Simulation summary

Ba2NiF6 [#164], (10-10) slab, 9.9 Å thick | r2SCAN+rVV10 | ionization potential: 4.16 eV
SrPdSb, (11-20) film, about 9 Å thick (on the ordered crystal's own axes), with Bi for the outermost Sb | HSE | work function: 3.95 eV
CaYAuSn [#216] | SCAN+rVV10 | density of electronic states g(E) within roughly 0.4 eV on either side of the Fermi level: 0.354 states/eV per atom
Nb2V3Al [#166], neutral Nb on the Al site, 24-atom cell, chemical potentials of the pure elements | GGA-PBEsol | E_f: 1.09 eV
NiZn2O4 [Imma] | GGA-PBEsol | density of electronic states g(E) within roughly 0.4 eV on either side of the Fermi level: 0.381 states/eV per atom
CaRuCuSi2, (100) film, about 8 Å thick, with Sr for the outermost Ca | MGGAC | density of electronic states g(E) within roughly 0.2 eV on either side of the Fermi level: 0.531 states/eV per atom
Ba2IrO4 [#139], Br-for-O substitution (next to 1 Ir), site fraction 1/20 | GAM (remark: doubtful: it includes the strain energy of another functional's geometry) | energy of substitution: 1.65 eV
KNa2CrO4 [#121], (100) slab, 8.6 Å thick | HISS | net magnetic moment μ: 0.12 Bohr magnetons per atom
Mg2Ir3Sb, thin film exposing the (10-10) face, ca. 8 Å thick, in the ordered crystal's own setting, outermost Mg sites occupied by In | DFT-LDA | density of electronic states g(E) within roughly 0.2 eV on either side of the Fermi level: 0.387 states/eV per atom
SnTiO3 [#11], (010) slab, 3.7 Å thick | PBEsol+U | ionization potential: 5.84 eV
In2GaAlP4 [#115], Sn-for-In substitution, with 25% tin | r²SCAN | lattice parameter a: 4.016 Å | cell length c: 11.46 Å | avg. dopant–NN distance (4 neighbors): 2.566 Å | relative variation of the volume per atom: 0.933 %
Hf4NiGe [#97], neutral Ge on the Ni site, 24-atom cell, chemical potentials of the pure elements | SevenNet-l3i5 (machine-learned potential) | E_f: -1.21 eV
Sr2VInAl2S8 [#111] | DFT-LDA | largest single-site spin moment (m_max): 1.754 μ_B
Mg2Rh3In [#123], (110) slab, 8.9 Å thick | SCAN+rVV10 | density of electronic states g(E) within roughly 0.2 eV on either side of the Fermi level: 0.494 states/eV per atom
Sr2Cu2SSeF2 [#99] | HSE | m_e*: 0.31 mₑ
CaPt6B2 [#162], neutral C interstitial defect, 27-atom cell, chemical potentials of the pure elements | GGA-PBEsol | E_f: 2.12 eV
SrMg2H6 [P-31m], (11-20) surface, 10.2 Å film | r²SCAN (remark: doubtful: the cells may differ in a second way, such as a distortion that only some of them made, so their differences needn't come from the stated change) | surface formation energy: 0.52 J/m²
FeCo4Pd5PtCu [#6] | PBEsol+DMFT | largest screened d-shell local moment in the paramagnetic phase: 2.874 μ_B | largest instantaneous d-electron local moment: 3.010 μ_B
SrPt3 [R-3m] | optB88-vdW | density of electronic states g(E) within roughly 0.4 eV on either side of the Fermi level: 0.589 states/eV per atom
FeCu2Co2Pt4 [Cm] | MACE-MPA-0 (machine-learned potential) | polycrystalline transverse sound velocity: 2.259 km s⁻¹ | Debye temperature from elastic constants: 316.3 K
Sr2PtNi3Sb4 [#115], neutral Sb on the Ni site (5-fold site), 30-atom simulation cell | WC | density of electronic states g(E) within roughly 0.4 eV on either side of the Fermi level: 0.480 states/eV per atom
La2Ir3NiP4 [#115], neutral P on the Ni site, 40-atom cell, chemical potentials of the pure elements | HSE (remark: doubtful: it includes the strain energy of another functional's geometry) | E_f: 0.28 eV
Sr2CaZn9 [#12], neutral Zn vacancy (site 1 of 3), 36-atom cell, chemical potentials of the pure elements | r2SCAN+rVV10 | E_f: 1.15 eV
YbAu2Si2, thin film exposing the (100) face, around 11 angstroms thick, outermost gold swapped out for nickel | HSE | density of electronic states g(E) within roughly 0.2 eV on either side of the Fermi level: 0.363 states/eV per atom
Fe3Pt4Ni2 [#12], (100) slab, 7.8 Å thick | r2SCAN+rVV10 | density of electronic states g(E) within roughly 0.2 eV on either side of the Fermi level: 0.687 states/eV per atom
Ti5MnRh4 [#123] | GGA-PBEsol | lattice parameter a: 2.961 Å | cell length c: 16.05 Å | density: 8.330 g/cm³ | ⟨d_NN⟩: 2.612 Å | closest atom–atom distance: 2.529 Å
La6P5S [C2/m], Hf substituting for La (site 2 of 2), 1 in 18 | GGA-PBEsol (remark: doubtful) | energy of substitution: 1.27 eV
HfNiSi2 [#129], (100) slab, 14.6 Å thick | r²SCAN | ⟨d_NN⟩: 2.436 Å | film thickness (nucleus to nucleus): 13.19 Å | closest atom–atom distance: 2.174 Å
Ag2IrF6 [#162] | r²SCAN | density of electronic states g(E) within roughly 0.4 eV on either side of the Fermi level: 0.486 states/eV per atom | spin polarisation of the electronic states near the Fermi level: -73.09 % | largest single-site spin moment (m_max): 0.531 μ_B
Mg15CuPb8 [#216] | GGA-PBEsol | density of electronic states g(E) within roughly 0.4 eV on either side of the Fermi level: 0.172 states/eV per atom
MgSc4AgZn2 [#166], (11-20) slab, 9.6 Å thick | HSE | work function: 3.88 eV
Sc8Si3Te4Se [R-3m], Bi substituting for Sc (next to 3 Si and 3 Te), 1 in 16 | PET-OMat-S (machine-learned potential) | energy of substitution: 2.66 eV